Within GGA-PBEsol, the lead hafnium zirconium oxide Pb2HfZrO6 [P4/mmm] (remark: doubtful) is found to have a mean electron mass of 0.27 m_e.
ordered Ge0.5Si2.5N4 [I-4] (+3% biaxial strain in the (110) plane) was studied in GGA-PBE, where its mean electron mass equals 0.50 m_e.
Within PBEsol+D3, ZnSiO3 [Imm2] (+2% biaxial strain in the (010) plane) is found to have a mean electron mass of 0.31 m_e.
Mg2SnSiN4 [I-4] was studied in vdW-DF-C09, where its mean electron mass equals 0.26 m_e.